| Crystal | System | Functional | Remark | Result |
|---|---|---|---|---|
| elementary step CCHCHC(O)CHC* + * → CCHCHCCHC* + O* on Rh(111) | - | harmonic transition-state theory on r2SCAN+rVV10//rev-vdW-DF2 | the same calculation in rev-vdW-DF2 missed its lab check on barriers; the slab's lower magnetic state isn't used | log10(k1/s⁻¹), forward step, T = 200 °C 2.0; log10(k1/s⁻¹), forward step, T = 300 °C 4.0; log10(k1/s⁻¹), forward step, T = 400 °C 5.4; log10(k_rev/s⁻¹) at 300 °C, per site at unit coverages 0.5 |
| reaction Ru(EtCp)(dmpd)* → Ru(cyclo[C(CHCH3)CHCHCHCH])(dmpd)* + H* on Ru(0001) precovered with 5.0 O per nm² | 1.59 nm² cell, dmpd: 2,4-dimethylpentadienyl | harmonic transition-state theory on RPBE//rev-vdW-DF2 | the barrier may be too high, as the path starts above the reactants' lowest state; may be too fast, as any rise to the separated fragments isn't counted; the reactant is unbound in this method, so this means little | log10(k1/s⁻¹), forward step, T = 200 °C 1.2; log10(k1/s⁻¹), forward step, T = 300 °C 3.1; log10(k1/s⁻¹), forward step, T = 400 °C 4.5 |
| reaction MoCp2Cl2* + B* → MoCp2Cl* + BCl* on Mo(110) | - | harmonic transition-state theory on r2SCAN+rVV10//rev-vdW-DF2 | the same calculation in rev-vdW-DF2 missed its lab check on barriers; the barrier may be far too high, as the path may not begin at the reactant's lowest pose | log10 of the forward rate constant in s⁻¹ at 200 °C, per site at unit coverages -5.9; log10 of the forward rate constant in s⁻¹ at 300 °C, per site at unit coverages -2.6; log10 of the forward rate constant in s⁻¹ at 400 °C, per site at unit coverages -0.2; log10(k_rev/s⁻¹) at 300 °C, per site at unit coverages -25.9 |
| reaction Ni(tmeda)* + O* → Ni(CH3N(CH3)CH2CHN(CH3)CH3)* + OH* on Ni(111) | tmeda: tetramethylethylenediamine | harmonic transition-state theory on r2SCAN+rVV10//rev-vdW-DF2 | the same calculation in rev-vdW-DF2 missed its lab check on barriers; a lower minimum lies just before the saddle | log10 of the forward rate constant in s⁻¹ at 200 °C, per site at unit coverages -0.6; log10 of the forward rate constant in s⁻¹ at 300 °C, per site at unit coverages 1.8; log10 of the forward rate constant in s⁻¹ at 400 °C, per site at unit coverages 3.5 |
| bond-breaking step C2H4* → CH2CH* + hydrogen adatom on iridium (111) with a preadsorbed CH density of 7.8 nm⁻² | simulation cell of 1.03 nm² in the surface plane | harmonic transition-state theory on r2SCAN+rVV10//rev-vdW-DF2 | the same calculation in rev-vdW-DF2 missed its lab check on clean surfaces' barriers | log10(k1/s⁻¹), forward step, T = 200 °C 9.1; log10(k1/s⁻¹), forward step, T = 300 °C 9.8; log10(k1/s⁻¹), forward step, T = 400 °C 10.2; log10(k_rev/s⁻¹) at 300 °C, per site at unit coverages 8.7 |
| the reaction Al(acac)I* → AlI* + acac* on Al/Rh-terminated RhAl(110) | acac: acetylacetonate | harmonic transition-state theory on r2SCAN+rVV10//rev-vdW-DF2 | the same calculation in rev-vdW-DF2 missed its lab check on barriers; a pose with a barely broken bond is lower | log10(k1/s⁻¹), forward step, T = 200 °C -7.1; log10(k1/s⁻¹), forward step, T = 300 °C -3.6; log10(k1/s⁻¹), forward step, T = 400 °C -1.1 |
| the reaction cyclo[CH2CH2CH2CHCH]* → cyclo[CH2CH2CHCHCH]* + H* on Si-terminated hexagonal MoSi2(10-11) | - | harmonic transition-state theory on RPBE//rev-vdW-DF2 | a much lower path may exist | log10(k1/s⁻¹), forward step, T = 200 °C -2.2; log10(k1/s⁻¹), forward step, T = 300 °C 0.6; log10(k1/s⁻¹), forward step, T = 400 °C 2.6; log10(k_rev/s⁻¹) at 300 °C, per site at unit coverages 8.8; log10 of the reactive uptake coefficient per gas-surface collision at T = 300 °C -13.5 |
| cleavage of hydrogen from surface-bound SiH2Br2, with SiHBr2 and H both staying adsorbed, on tetragonal WSi2(112) terminated by silicon | - | harmonic transition-state theory on rev-vdW-DF2 | this method missed its lab check on barriers | log10(k1/s⁻¹), forward step, T = 200 °C 6.9; log10(k1/s⁻¹), forward step, T = 300 °C 7.8; log10(k1/s⁻¹), forward step, T = 400 °C 8.5; log10(k_rev/s⁻¹) at 300 °C, per site at unit coverages -3.1; log10 of the reactive uptake coefficient per gas-surface collision at T = 300 °C -4.8 |
| TaNI* decomposition to TaI* + N* on the N termination of ε-TaN(10-11) | - | harmonic transition-state theory on optB88-vdW//rev-vdW-DF2 | the same calculation in rev-vdW-DF2 missed its lab check on barriers; the saddle has no imaginary mode on a rigid slab | log10(k1/s⁻¹), forward step, T = 200 °C -1.1; log10(k1/s⁻¹), forward step, T = 300 °C 1.3; log10(k1/s⁻¹), forward step, T = 400 °C 3.1; log10(k_rev/s⁻¹) at 300 °C, per site at unit coverages 8.9 |
| the reaction CH3CH(CH3)CH3* → CH3CH(CH2)CH3* + H* on Al-terminated RuAl(100) | - | harmonic transition-state theory on r2SCAN+rVV10//rev-vdW-DF2 | the same calculation in rev-vdW-DF2 missed its lab check on barriers | log10(k1/s⁻¹), forward step, T = 200 °C -2.6; log10(k1/s⁻¹), forward step, T = 300 °C -0.1; log10(k1/s⁻¹), forward step, T = 400 °C 1.6; log10(k_rev/s⁻¹) at 300 °C, per site at unit coverages 2.6; log10 of the reactive uptake coefficient per gas-surface collision at T = 300 °C -12.1 |
| the reaction Al(CH3)2Cl* → Al(CH3)Cl* + CH3* on Al/Ni-terminated NiAl(110) precovered with 12.8 Al per nm² | 0.94 nm² cell | harmonic transition-state theory on rev-vdW-DF2 | this method missed its lab check on clean surfaces' barriers; may be too fast, as any rise to the separated fragments isn't counted | log10(k1/s⁻¹), forward step, T = 200 °C 11.0; log10(k1/s⁻¹), forward step, T = 300 °C 11.2; log10(k1/s⁻¹), forward step, T = 400 °C 11.4; log10 of the reactive uptake coefficient per gas-surface collision at T = 300 °C 0.0 |
| the reaction IrH(PF3)4* → Ir(PF3)4* + H* on Si-terminated IrSi(011) (axes b < a < c) | - | harmonic transition-state theory on optB88-vdW//rev-vdW-DF2 | the same calculation in rev-vdW-DF2 missed its lab check on barriers; the barrier may be too low, as DFT didn't follow the whole path | log10(k1/s⁻¹), forward step, T = 200 °C 9.9; log10(k1/s⁻¹), forward step, T = 300 °C 10.4; log10(k1/s⁻¹), forward step, T = 400 °C 10.8; log10(k_rev/s⁻¹) at 300 °C, per site at unit coverages 7.9; log10 of the reactive uptake coefficient per gas-surface collision at T = 300 °C 0.0 |
| step c-[CH2CHCHCHCH2CHCHCH](ad) → c-[CH2CHCHCHCHCHCHCH](ad) + H(ad) on the Si-terminated (011) facet of PtSi (b < a < c) | - | harmonic transition-state theory on r2SCAN+rVV10//rev-vdW-DF2 | the same calculation in rev-vdW-DF2 missed its lab check on barriers | log10(k1/s⁻¹), forward step, T = 200 °C 5.2; log10(k1/s⁻¹), forward step, T = 300 °C 6.5; log10(k1/s⁻¹), forward step, T = 400 °C 7.4; log10(k_rev/s⁻¹) at 300 °C, per site at unit coverages 6.4 |
| elementary step SiH3N(CH3)2* → SiH2N(CH3)2* + H* at the Ni/Si-terminated (111) surface of NiSi | - | harmonic transition-state theory on optB88-vdW//rev-vdW-DF2 | the same calculation in rev-vdW-DF2 missed its lab check on barriers; the saddle has no imaginary mode on a rigid slab; it probably has a faster way to split; the saddle is mainly another motion than the bond's breaking | log10(k1/s⁻¹), forward step, T = 200 °C 11.0; log10(k1/s⁻¹), forward step, T = 300 °C 11.2; log10(k1/s⁻¹), forward step, T = 400 °C 11.3; log10(k_rev/s⁻¹) at 300 °C, per site at unit coverages 1.9; log10 of the reactive uptake coefficient per gas-surface collision at T = 300 °C 0.0 |
| reaction Mo(N(CH3)2)(NH)* → Mo(HN(CH3)2)N* on Mo/N-terminated β-Mo2N(001) | - | harmonic transition-state theory on optB88-vdW//rev-vdW-DF2 | the same calculation in rev-vdW-DF2 missed its lab check on barriers | log10(k1/s⁻¹), forward step, T = 200 °C -8.8; log10(k1/s⁻¹), forward step, T = 300 °C -4.8; log10(k1/s⁻¹), forward step, T = 400 °C -1.9 |
| the reaction CH3I* → CH3* + I* on Al-terminated γ-TiAl(110) | - | harmonic transition-state theory on RPBE//rev-vdW-DF2 | - | log10(k1/s⁻¹), forward step, T = 200 °C 4.9; log10(k1/s⁻¹), forward step, T = 300 °C 6.2; log10(k1/s⁻¹), forward step, T = 400 °C 7.2; log10(k_rev/s⁻¹) at 300 °C, per site at unit coverages -3.6; log10 of the reactive uptake coefficient per gas-surface collision at T = 300 °C -8.9 |